{"formula": "(111) facet of In2O3 in the bixbyite structure, hydroxylated to 3.4 bridging OH per nm²", "case": "Si atom (in C3H9Si; bonded to 3 C, and to O of the surface) of reacted SiMe3Cl (split into C3H9Si (on O) and Cl (on In)), coverage 0.56 per nm²", "xc": "r²SCAN+rVV10", "remark": "other products may be lower", "shortest bond length Si-C [Å]": 1.87, "longest bond length Si-C [Å]": 1.88, "bond length Si-O (to the surface) [Å]": 1.64, "height above the adsorbate-free surface's top heavy atom [Å]": 2.0}